When BaPuO$_{3}$ (Pm$\bar{3}$m) is calculated with OFR2, the highest spin moment of any atom is 4.056 Bohr magnetons.
When Ba$_{2}$Mo$_{3}$O$_{8}$ (C2/m) is calculated with HSE, the highest spin moment of any atom is 1.874 Bohr magnetons.
We ran HSE on Ba3NiO4 (R-3c) and found that its highest spin moment of any atom is 1.484 Bohr magnetons.
We ran HSE12 on VSnPtSe$_{6}$ (Cm) (↑↓↑↓ spin stacking of (110) planes) and found that its highest spin moment of any atom is 1.881 Bohr magnetons.
When NaTbTe$_{2}$ (R$\bar{3}$m) is calculated with rMS-RPBEl, the highest spin moment of any atom is 5.732 Bohr magnetons.
When Sr2CuCrO3S (Pmmn) (spins up-up-down-down) is calculated with PBEsol+U, the highest spin moment of any atom is 2.325 Bohr magnetons and the energy relative to the ferromagnetically initialized state is 5.169 meV per Cr atom.
When VS$_{2}$ (Pa$\bar{3}$) (FM configuration) is calculated with GGA-PBEsol, the highest spin moment of any atom is 2.372 Bohr magnetons.
We ran HISS on MnNb2Se6 (C2/m) (remark: not the ground state) and found that its highest spin moment of any atom is 3.871 Bohr magnetons.
We ran r²SCAN+D3(BJ) on NdOI (P4/nmm) (remark: doubtful: the cell isn't fully relaxed) and found that its highest spin moment of any atom is 2.676 Bohr magnetons.
We ran HSE on ZnNiO2 (R3m) (spins up-up-down-down) and found that its highest spin moment of any atom is 1.720 Bohr magnetons.
When CdCr$_{2}$VO$_{6}$ (R3) is calculated with r²SCAN, the highest spin moment of any atom is 2.606 Bohr magnetons.
When MnSnGe (I4mm) is calculated with HSE, the highest spin moment of any atom is 3.885 Bohr magnetons.